Calculated properties

1. Pd4Cu (I4/m): DFT (r2SCAN) density of states within about 0.2 eV of the Fermi level 1.541 states/eV per atom
2. W₃NbS₇Se, nanosheet: WC (remark: doubtful) work function 5.65 eV
3. TiPtSi (P6₃mc): DFT-PBEsol density of states within about 0.2 eV of the Fermi level 0.334 states/eV per atom, shear modulus (Hill average) 75.60 GPa, Young's modulus (Hill average) 198.5 GPa, energy relative to the Pnma structure 91.54 meV/atom, Poisson's ratio (Hill average) 0.313, longitudinal speed of sound in a polycrystal 5.272 km/s
4. HfSn₂PtS₈ (P3m1): B1WC computed band gap 1.69 eV